Within B2GP-PLYP-D3(BJ)//ωB97X-D3(BJ), gaseous NHBr2 (name: dibromoamine) is found to have a vertical IP of 9.83 eV. A Cl atom (bonded to Hf; one of 4 alike) of intact adsorbed HfCl4 on α-quartz SiO2(0001) with 9.7 geminal silanols per nm² (coverage 0.70 per nm²) was studied in HSE06 ΔSCF on r2SCAN+rVV10 geometries (remark: not checked against measurements), where its ΔEB(Cl 2p3/2) relative to Hf-bonded Cl in HfCl₄ gas equals -1.95 eV. Al on Cu's site in Cu (Fm-3m) was studied in PBEsol + defect scattering theory, where its specific residual resistivity (dilute limit) equals 1.07 μΩ cm per at.%. P21/c monoclinic Hf₀.₅Zr₀.₅O₂ with 12.5% Al and 6.25% Si cation-site substitution and 3.12% compensating O-site vacancies (stress-free, one quasi-random Hf13Zr13Al4Si2O62 cell) was studied in r2SCAN+rVV10, where its unit-cell angle β equals 99.7 deg and its cell volume divided by the number of cation sites equals 33.94 Å³.